Compound & Case & Theory & Theoretical direct band gap [eV] & experiment \\
\hline
tetragonal silver indium sulfide & -4.5% biaxial strain in the (001) plane & HSE & 1.461 & unstrained AgInS2 (chalcopyrite, I-42d): band gap = 1.9 eV (direct, at unspecified low temperature, electroreflectance) \\